Computed values

At the r2SCAN+rVV10 level, Ag2 Bi4 La1 Y1 in P4mm (remark: metallic, and in good metals electrons carry most of the heat) shows a Pugh's ductility index (B/G) of 2.31, a longitudinal elastic wave velocity (vl) of 3.21 km s⁻¹, a transverse elastic wave velocity vt of 1.68 km s⁻¹, an average elastic wave velocity vm of 1.88 km s⁻¹, a Debye temperature (ΘD) of 187 K and a minimum lattice thermal conductivity κ_min of 0.41 W m-1 K-1.
At the DFT-r2SCAN level, Pd8 Sc2 Te1 in P4/mmm (remark: metallic, and in good metals electrons carry most of the heat) shows a Pugh's ductility index (B/G) of 2.53, a longitudinal elastic wave velocity (vl) of 4.82 km s⁻¹, a transverse elastic wave velocity vt of 2.45 km s⁻¹, an average elastic wave velocity vm of 2.75 km s⁻¹, a Debye temperature (ΘD) of 320 K and a minimum lattice thermal conductivity κ_min of 0.83 W m-1 K-1.
At the r2SCAN+rVV10 level, C₂H₈N₄O₆Zn in P-1 shows a Pugh's ductility index (B/G) of 2.85, a longitudinal elastic wave velocity (vl) of 4.28 km s⁻¹, a transverse elastic wave velocity vt of 2.09 km s⁻¹, an average elastic wave velocity vm of 2.35 km s⁻¹, a Debye temperature (ΘD) of 335 K and a minimum lattice thermal conductivity κ_min of 1.1 W m-1 K-1.
According to DFT-r2SCAN, B2 Ba1 S4 in Cc has a Pugh's ductility index (B/G) of 1.84, a longitudinal elastic wave velocity (vl) of 4.20 km s⁻¹, a transverse elastic wave velocity vt of 2.36 km s⁻¹, an average elastic wave velocity vm of 2.62 km s⁻¹, a Debye temperature (ΘD) of 280 K and a minimum lattice thermal conductivity κ_min of 0.64 W m-1 K-1.
At the r2SCAN+U level, F5 S1 V1 Zn1 in P-1 shows a Pugh's ductility index (B/G) of 1.43, a longitudinal elastic wave velocity (vl) of 3.21 km s⁻¹, a transverse elastic wave velocity vt of 1.93 km s⁻¹, an average elastic wave velocity vm of 2.14 km s⁻¹, a Debye temperature (ΘD) of 236 K and a minimum lattice thermal conductivity κ_min of 0.54 W m-1 K-1.
At the DFT-r2SCAN level, SrNiPN in P4/nmm (remark: metallic, and in good metals electrons carry most of the heat) shows a Pugh's ductility index (B/G) of 1.78, a longitudinal elastic wave velocity (vl) of 6.23 km s⁻¹, a transverse elastic wave velocity vt of 3.54 km s⁻¹, an average elastic wave velocity vm of 3.93 km s⁻¹, a Debye temperature (ΘD) of 476 K and a minimum lattice thermal conductivity κ_min of 1.2 W m-1 K-1.
According to DFT-r2SCAN, Nd4MgRu in F-43m (remark: metallic, and in good metals electrons carry most of the heat) has a Pugh's ductility index (B/G) of 2.38, a longitudinal elastic wave velocity (vl) of 3.44 km s⁻¹, a transverse elastic wave velocity vt of 1.78 km s⁻¹, an average elastic wave velocity vm of 2.00 km s⁻¹, a Debye temperature (ΘD) of 193 K and a minimum lattice thermal conductivity κ_min of 0.41 W m-1 K-1.
According to DFT-r2SCAN, Mg2TeS4 in Fdd2 has a Pugh's ductility index (B/G) of 2.35, a longitudinal elastic wave velocity (vl) of 4.70 km s⁻¹, a transverse elastic wave velocity vt of 2.45 km s⁻¹, an average elastic wave velocity vm of 2.74 km s⁻¹, a Debye temperature (ΘD) of 293 K and a minimum lattice thermal conductivity κ_min of 0.69 W m-1 K-1.
At the r2SCAN+rVV10 level, BaSc2Te4 in Pnma shows a Pugh's ductility index (B/G) of 1.79, a longitudinal elastic wave velocity (vl) of 3.91 km s⁻¹, a transverse elastic wave velocity vt of 2.21 km s⁻¹, an average elastic wave velocity vm of 2.46 km s⁻¹, a Debye temperature (ΘD) of 231 K and a minimum lattice thermal conductivity κ_min of 0.46 W m-1 K-1.
At the DFT-r2SCAN level, Al1 Ca2 Cu2 in Immm (remark: metallic, and in good metals electrons carry most of the heat) shows a Pugh's ductility index (B/G) of 1.85, a longitudinal elastic wave velocity (vl) of 4.97 km s⁻¹, a transverse elastic wave velocity vt of 2.79 km s⁻¹, an average elastic wave velocity vm of 3.10 km s⁻¹, a Debye temperature (ΘD) of 334 K and a minimum lattice thermal conductivity κ_min of 0.77 W m-1 K-1.
According to DFT-r2SCAN, Au2 La1 Zn5 in Immm (remark: metallic, and in good metals electrons carry most of the heat) has a Pugh's ductility index (B/G) of 3.92, a longitudinal elastic wave velocity (vl) of 3.56 km s⁻¹, a transverse elastic wave velocity vt of 1.55 km s⁻¹, an average elastic wave velocity vm of 1.76 km s⁻¹, a Debye temperature (ΘD) of 197 K and a minimum lattice thermal conductivity κ_min of 0.53 W m-1 K-1.
At the r2SCAN+rVV10 level, TbBr in R-3m shows a Pugh's ductility index (B/G) of 1.73, a longitudinal elastic wave velocity (vl) of 2.80 km s⁻¹, a transverse elastic wave velocity vt of 1.60 km s⁻¹, an average elastic wave velocity vm of 1.78 km s⁻¹, a Debye temperature (ΘD) of 170 K and a minimum lattice thermal conductivity κ_min of 0.34 W m-1 K-1.
At the DFT-r2SCAN level, YAgZrS4 in Imma shows a Pugh's ductility index (B/G) of 2.71, a longitudinal elastic wave velocity (vl) of 4.89 km s⁻¹, a transverse elastic wave velocity vt of 2.43 km s⁻¹, an average elastic wave velocity vm of 2.73 km s⁻¹, a Debye temperature (ΘD) of 283 K and a minimum lattice thermal conductivity κ_min of 0.66 W m-1 K-1.
According to DFT-r2SCAN, Y3SbO3 in C2/m has a Pugh's ductility index (B/G) of 2.19, a longitudinal elastic wave velocity (vl) of 5.55 km s⁻¹, a transverse elastic wave velocity vt of 2.95 km s⁻¹, an average elastic wave velocity vm of 3.30 km s⁻¹, a Debye temperature (ΘD) of 371 K and a minimum lattice thermal conductivity κ_min of 0.91 W m-1 K-1.
According to DFT-r2SCAN, Mo4 Nb3 V1 in Pmmm (remark: metallic, and in good metals electrons carry most of the heat) has a Pugh's ductility index (B/G) of 3.04, a longitudinal elastic wave velocity (vl) of 5.96 km s⁻¹, a transverse elastic wave velocity vt of 2.85 km s⁻¹, an average elastic wave velocity vm of 3.20 km s⁻¹, a Debye temperature (ΘD) of 378 K and a minimum lattice thermal conductivity κ_min of 1.0 W m-1 K-1.
According to DFT-r2SCAN, Ga2 Pt1 Sc1 in Cmcm (remark: metallic, and in good metals electrons carry most of the heat) has a Pugh's ductility index (B/G) of 2.22, a longitudinal elastic wave velocity (vl) of 4.72 km s⁻¹, a transverse elastic wave velocity vt of 2.50 km s⁻¹, an average elastic wave velocity vm of 2.80 km s⁻¹, a Debye temperature (ΘD) of 325 K and a minimum lattice thermal conductivity κ_min of 0.82 W m-1 K-1.
At the r2SCAN+U level, As1 Ni3 O8 V1 in C2/m shows a Pugh's ductility index (B/G) of 2.00, a longitudinal elastic wave velocity (vl) of 6.87 km s⁻¹, a transverse elastic wave velocity vt of 3.76 km s⁻¹, an average elastic wave velocity vm of 4.19 km s⁻¹, a Debye temperature (ΘD) of 568 K and a minimum lattice thermal conductivity κ_min of 1.7 W m-1 K-1.
At the DFT-r2SCAN level, Ag1 O2 Rh1 in P6₃/mmc shows a Pugh's ductility index (B/G) of 4.19, a longitudinal elastic wave velocity (vl) of 5.23 km s⁻¹, a transverse elastic wave velocity vt of 2.23 km s⁻¹, an average elastic wave velocity vm of 2.52 km s⁻¹, a Debye temperature (ΘD) of 321 K and a minimum lattice thermal conductivity κ_min of 0.99 W m-1 K-1.
According to r2SCAN+U, Cr4 F9 O3 in P1 has a Pugh's ductility index (B/G) of 0.93, a longitudinal elastic wave velocity (vl) of 5.64 km s⁻¹, a transverse elastic wave velocity vt of 3.75 km s⁻¹, an average elastic wave velocity vm of 4.10 km s⁻¹, a Debye temperature (ΘD) of 544 K and a minimum lattice thermal conductivity κ_min of 1.5 W m-1 K-1.
According to DFT-r2SCAN, Cu6 Ni1 Rh2 in P-1 (remark: metallic, and in good metals electrons carry most of the heat) has a Pugh's ductility index (B/G) of 2.85, a longitudinal elastic wave velocity (vl) of 5.28 km s⁻¹, a transverse elastic wave velocity vt of 2.58 km s⁻¹, an average elastic wave velocity vm of 2.90 km s⁻¹, a Debye temperature (ΘD) of 377 K and a minimum lattice thermal conductivity κ_min of 1.1 W m-1 K-1.
At the DFT-r2SCAN level, SrCa2Pd2 in P4/mbm (remark: metallic, and in good metals electrons carry most of the heat) shows a Pugh's ductility index (B/G) of 2.11, a longitudinal elastic wave velocity (vl) of 3.76 km s⁻¹, a transverse elastic wave velocity vt of 2.02 km s⁻¹, an average elastic wave velocity vm of 2.26 km s⁻¹, a Debye temperature (ΘD) of 225 K and a minimum lattice thermal conductivity κ_min of 0.49 W m-1 K-1.
According to r2SCAN+U, Co1 F6 Zn2 in R3 has a Pugh's ductility index (B/G) of 2.41, a longitudinal elastic wave velocity (vl) of 4.82 km s⁻¹, a transverse elastic wave velocity vt of 2.49 km s⁻¹, an average elastic wave velocity vm of 2.79 km s⁻¹, a Debye temperature (ΘD) of 359 K and a minimum lattice thermal conductivity κ_min of 1.0 W m-1 K-1.
According to r2SCAN+rVV10, Ba5SnS6 in C2/m has a Pugh's ductility index (B/G) of 1.88, a longitudinal elastic wave velocity (vl) of 4.32 km s⁻¹, a transverse elastic wave velocity vt of 2.41 km s⁻¹, an average elastic wave velocity vm of 2.69 km s⁻¹, a Debye temperature (ΘD) of 254 K and a minimum lattice thermal conductivity κ_min of 0.51 W m-1 K-1.
According to r2SCAN+rVV10, RhTe6I3 in R-3c has a Pugh's ductility index (B/G) of 2.14, a longitudinal elastic wave velocity (vl) of 2.30 km s⁻¹, a transverse elastic wave velocity vt of 1.23 km s⁻¹, an average elastic wave velocity vm of 1.38 km s⁻¹, a Debye temperature (ΘD) of 126 K and a minimum lattice thermal conductivity κ_min of 0.25 W m-1 K-1.
According to r2SCAN+rVV10, V2SeS3 in C2/m (remark: metallic, and in good metals electrons carry most of the heat) has a Pugh's ductility index (B/G) of 1.86, a longitudinal elastic wave velocity (vl) of 4.02 km s⁻¹, a transverse elastic wave velocity vt of 2.25 km s⁻¹, an average elastic wave velocity vm of 2.51 km s⁻¹, a Debye temperature (ΘD) of 280 K and a minimum lattice thermal conductivity κ_min of 0.67 W m-1 K-1.
According to DFT-r2SCAN, Ta5Nb4Au in P4/mmm (remark: metallic, and in good metals electrons carry most of the heat) has a Pugh's ductility index (B/G) of 3.72, a longitudinal elastic wave velocity (vl) of 4.39 km s⁻¹, a transverse elastic wave velocity vt of 1.95 km s⁻¹, an average elastic wave velocity vm of 2.20 km s⁻¹, a Debye temperature (ΘD) of 250 K and a minimum lattice thermal conductivity κ_min of 0.67 W m-1 K-1.
At the DFT-r2SCAN level, Co2 Fe1 Zn1 in P4/mmm (remark: metallic, and in good metals electrons carry most of the heat) shows a Pugh's ductility index (B/G) of 1.80, a longitudinal elastic wave velocity (vl) of 5.98 km s⁻¹, a transverse elastic wave velocity vt of 3.38 km s⁻¹, an average elastic wave velocity vm of 3.76 km s⁻¹, a Debye temperature (ΘD) of 495 K and a minimum lattice thermal conductivity κ_min of 1.4 W m-1 K-1.
At the DFT-r2SCAN level, AgBiZrS4 in Imma shows a Pugh's ductility index (B/G) of 2.76, a longitudinal elastic wave velocity (vl) of 4.23 km s⁻¹, a transverse elastic wave velocity vt of 2.09 km s⁻¹, an average elastic wave velocity vm of 2.35 km s⁻¹, a Debye temperature (ΘD) of 242 K and a minimum lattice thermal conductivity κ_min of 0.56 W m-1 K-1.
According to DFT-r2SCAN, Ir2 Rh1 Ti1 in P4/mmm (remark: metallic, and in good metals electrons carry most of the heat) has a Pugh's ductility index (B/G) of 1.74, a longitudinal elastic wave velocity (vl) of 5.78 km s⁻¹, a transverse elastic wave velocity vt of 3.30 km s⁻¹, an average elastic wave velocity vm of 3.66 km s⁻¹, a Debye temperature (ΘD) of 451 K and a minimum lattice thermal conductivity κ_min of 1.2 W m-1 K-1.
According to DFT-r2SCAN, La4 O7 Se3 Si2 in I4₁/amd has a Pugh's ductility index (B/G) of 2.24, a longitudinal elastic wave velocity (vl) of 5.42 km s⁻¹, a transverse elastic wave velocity vt of 2.87 km s⁻¹, an average elastic wave velocity vm of 3.21 km s⁻¹, a Debye temperature (ΘD) of 368 K and a minimum lattice thermal conductivity κ_min of 0.92 W m-1 K-1.
According to DFT-r2SCAN, Ba1 Ga1 Ge1 H1 in P3m1 has a Pugh's ductility index (B/G) of 1.25, a longitudinal elastic wave velocity (vl) of 4.31 km s⁻¹, a transverse elastic wave velocity vt of 2.69 km s⁻¹, an average elastic wave velocity vm of 2.96 km s⁻¹, a Debye temperature (ΘD) of 318 K and a minimum lattice thermal conductivity κ_min of 0.70 W m-1 K-1.
At the DFT-r2SCAN level, La2 Rh4 Sb3 Sc1 in P-4m2 (remark: metallic, and in good metals electrons carry most of the heat) shows a Pugh's ductility index (B/G) of 4.29, a longitudinal elastic wave velocity (vl) of 4.26 km s⁻¹, a transverse elastic wave velocity vt of 1.80 km s⁻¹, an average elastic wave velocity vm of 2.03 km s⁻¹, a Debye temperature (ΘD) of 217 K and a minimum lattice thermal conductivity κ_min of 0.56 W m-1 K-1.